[ωB97X-D3(BJ)] an intermediate of the gas-phase oxidative addition Ir(Me-amd)(CO) + CH4 → IrH(Me-amd)(CH3)(CO), singlet, with both the old and the new bonds; Me-amd: N,N'-dimethylacetamidinate: distance between the C and H atoms whose bond is broken in the reaction = 1.17 angstrom, bond order (Mayer) of the C–H bond broken on going from reactants to products = 0.76, Ir–C separation for the bond created by the reaction = 2.38 angstrom, Mayer bond order of the new Ir–C bond made by the reaction = 0.29, Ir–H separation for the bond created by the reaction = 1.79 angstrom, Mayer bond order of the new Ir–H bond made by the reaction = 0.30